r²SCAN run on Sc5Hf5Sn6 in Amm2 finished: NN Sc–Sn separation = 2.86 Å, NN Hf–Sn separation = 2.87 Å, Sc–Sc nearest-neighbor distance = 2.90 Å
r²SCAN run on tetragonal Ag6 Al2 Y1 in P4/mmm, #123 finished: Y 4d PDOS per atom integrated over occupied states = 2.1, barycentre of the filled part of the Y 4d band referenced to the Fermi energy = -1.94 eV, Ag 4d PDOS per atom integrated over occupied states = 9.8, barycentre of the filled part of the Ag 4d band referenced to the Fermi energy = -5.04 eV, Al 3p PDOS per atom integrated over occupied states = 2.6, barycentre of the filled part of the Al 3p band referenced to the Fermi energy = -2.81 eV
r²SCAN+U run on monoclinic Cl6 K2 Np1 in C2/m, #12 finished: K 3p PDOS per atom integrated over occupied states = 6.0, potassium 3p band centre (filled states only, valence band top at zero) = -11.95 eV, Np 6d PDOS per atom integrated over occupied states = 2.2, Np 5f PDOS per atom integrated over occupied states = 3.8, neptunium 5f band centre (filled states only, valence band top at zero) = -0.73 eV, Cl 3p PDOS per atom integrated over occupied states = 5.4
r²SCAN run on tetragonal Pd14 Pt1 V1 in P4/mmm, #123 finished: enthalpy of formation = -0.1 eV/atom